Calculated properties

| Crystal | System | Method | Remark | Result |
|---|---|---|---|---|
| a-InGaZnO$_{4}$ (cooling rate 3 K/ps) | O atom (of a hydroxyl; neighbours In at 2.19 Å (which has 6 O), In at 2.20 Å (5 O), In at 2.29 Å (5 O); H at 0.997 Å; 1.0 Å from the defect) at interstitial H (charge +1; as a hydroxyl; nearest metals In at 2.5 Å, In at 2.7 Å, In at 2.7 Å, Zn at 2.7 Å and Ga at 2.7 Å) | HSE06 on r²SCAN geometries | such values missed their lab check; a learned potential made the glass | ¹⁷O NMR quadrupolar coupling parameter C_Q -4.47 MHz; EFG asymmetry parameter η 0.21 |
| amorphous In-Ga-Zn oxide (In:Ga:Zn = 1:1:2) | O atom (bonded to 2 Ga and 1 Zn; 3.11 Å from the defect) at an O vacancy (charge 0; the missing O was bonded to 1 In and 2 Ga; nearest metals Ga at 1.5 Å, Ga at 1.6 Å, In at 2.3 Å, Zn at 3.1 Å and Ga at 3.4 Å) | r²SCAN | such values missed their lab check; a learned potential made the glass | ¹⁷O NMR quadrupolar coupling parameter C_Q 3.80 MHz; EFG asymmetry parameter η 0.74 |
| amorphous ternary oxide containing indium and zinc in a mole ratio of 1 to 2 | O atom (bonded to 2 In and 2 Zn at 2.02 to 2.16 Å), quenched structure 1, no defects | r²SCAN | such values missed their lab check; a learned potential made the glass | ¹⁷O NMR quadrupolar coupling parameter C_Q 1.74 MHz; EFG asymmetry parameter η 0.61 |
| amorphous Ga2O3 | O atom (bonded to 3 Ga at 1.84 to 2.25 Å), defect-free, quenched sample 4 | HSE06 on r²SCAN geometries | such values missed their lab check; a learned potential made the glass | ¹⁷O NMR quadrupolar coupling parameter C_Q 6.19 MHz |